Calculated properties

Crystal & Space group & Case & Method & Computed band gap E$_g$ [eV] \\
\hline
KCaTa$_2$O$_6$ & Fm$\bar{3}$m & in the KBaTa$_2$O$_6$ lattice & DFT-HSE06 & 0.00 \\